Simulation summary

clean Rh(111), surface Rh atom (bonded to 9 Rh, and to O of the adsorbate; 0.1 Å above the adsorbate-free surface's top heavy atom; one of 2 alike) beside intact adsorbed acetylacetone (enol), coverage 1.01 per nm² / r2SCAN ΔSCF on r2SCAN+rVV10 geometries (remark: its lab check passed, but had no case like this) / Rh 3d5/2 binding energy (referenced to the Fermi level, calibrated to one measured line): 306.87 eV / Rh 3d5/2 binding energy shift relative to the substrate peak: -0.35 eV / initial-state part of BE(Rh 3d5/2) − BE(substrate Rh 3d5/2): -0.39 eV / final-state component of the Rh 3d5/2 CLS (referenced to the substrate line): 0.04 eV